First-principles data

DFT-r2SCAN gives HfSi2O6 in Cm (constrained to the HfTi2O6 lattice) (remark: without LO-TO splitting) a highest-frequency Γ mode without LO–TO splitting of 738 cm-1.

DFT (LDA) gives AlPS2Se2 in P1 (remark: doubtful: it includes the strain energy of another functional's geometry) a formation enthalpy of -0.5 eV atom⁻¹.

DFT-PBEsol gives Ca2CuAuZn4Sn2 in Amm2 a ρ of 6.896 g cm⁻³, a mean nearest-neighbour distance of 2.642 Å, a unit cell dimension a of 5.997 Å, a cell parameter along the b axis of 5.957 Å, a unit cell dimension c of 11.32 Å and an average distance d_avg from Au to the 5 nearest atoms of 2.626 Å.

DFT-r2SCAN gives Ti2BiAs3 in Fmm2 a density of states N(E) averaged over approximately EF ± 0.4 eV of 0.294 states/eV per atom and a frequency of the highest optical mode at Γ in the computed cell of 316.4 cm-1.

DFT (LDA) predicts that PdAuAgSn in I-4m2 has a density of states N(E) averaged over approximately EF ± 0.2 eV of 0.366 states/eV per atom and a mean carrier speed at the Fermi energy of 9.401 10⁵ m/s.

DFT-PBEsol predicts that SrPtGe3 in I4mm (on the lattice of SrNiGe3) has a calculated bandgap energy of 0.0 eV. Measurements on unstrained SrPtGe3 (BaNiSn3 type, I4mm) find a band gap of 0 eV (a metal, no gap).

DFT-PBEsol predicts that Ca3FeCu2O6 in C2/m has a wavenumber of the lowest-lying optical phonon at the Brillouin zone centre (negative if imaginary) of 104.4 cm-1.

PET-OMat-S (machine-learned potential) predicts that Ga2AlP2As in P-3m1 has an arithmetic mean of the Voigt and Reuss shear moduli of 37.37 GPa, a Young's modulus (Voigt–Reuss–Hill average) of 97.14 GPa, a c11 of 142.7 GPa, a c12 of 52.56 GPa, a c13 of 53.64 GPa and a c33 of 124.0 GPa.